1. the gas-phase reaction Mo(NtBu)2H(NMe2) → Mo(NtBu)2 + HNMe2: transition-state theory on CCSD(T)//PBE0-D3(BJ) (remark: not checked against measurements; the saddle lies below the separated products; a ground state's spin is unsure; the products need a change of spin) log10 of the high-pressure-limit unimolecular rate constant k∞ in s⁻¹ at 200 °C -11.7, log10 of the high-pressure-limit unimolecular rate constant k∞ in s⁻¹ at 300 °C -6.3, log10 of the high-pressure-limit unimolecular rate constant k∞ in s⁻¹ at 400 °C -2.5
2. amorphous GaZnO_x (Ga/Zn = 1/2), Zn atom (bonded to 3 O; to 4 O without the defect; 1.52 Å from the defect) at an O vacancy (charge 0; the missing O was bonded to 1 Ga and 3 Zn; nearest metals Zn at 1.5 Å, Ga at 1.7 Å, Zn at 2.0 Å, Zn at 3.1 Å and Zn at 3.2 Å): DFT-r2SCAN (remark: such values missed their lab check; a learned potential made the glass) ⁶⁷Zn quadrupole coupling constant (C_Q) 33.9 MHz, quadrupole asymmetry parameter η 0.67